First-principles data

Fe4 Hf5 Ta1(1 1 0) slab (P4/mmm), thickness t = 8.8 Å / BEEF-vdW (remark: doubtful: it includes the strain energy of another functional's geometry) / surface energy per unit area 2.26 J m⁻²
D022 MoNi3 (I4/mmm) / DFT (PBEsol) / c13 204.5 GPa / c33 364.1 GPa / c44 152.7 GPa / Poisson's ratio from the Hill-averaged bulk and shear moduli 0.318 / polycrystalline longitudinal sound velocity 6.396 km s⁻¹ / isotropic aggregate VS 3.304 km s⁻¹
O4 Ti1 V1 (C222_1) / WC (remark: doubtful: it includes the strain energy of another functional's geometry) / formation enthalpy -2.83 eV/atom
β-CoAl, point defect Mo_Co, 1-in-16 replacement / DFT (PBEsol) / electronic density of states near the Fermi level (within about 0.4 eV) 0.547 states/eV per atom
Al3 As6 In4 Sb1 (Cm), point defect Pb_In (site 1 of 4), 1-in-12 replacement / TASK (remark: doubtful) / total spin moment ms of the cell 0.250 Bohr magnetons / maximum spin magnetic moment on a single atom 0.026 Bohr magnetons
ilmenite-type ZnSnO3(10-11) slab, thickness t = 8.7 Å / DFT (PBEsol) / VBM depth below vacuum 6.81 eV
VIr3 (P63/mmc), (0001) surface, 4.3 Å film / DFT (PBEsol) / electronic density of states near the Fermi level (within about 0.2 eV) 1.271 states/eV per atom
NiAs-type AlAs (P63/mmc), Pb substituting for Al, 1 in 18 / DFT (r2SCAN) / electronic density of states near the Fermi level (within about 0.4 eV) 0.196 states/eV per atom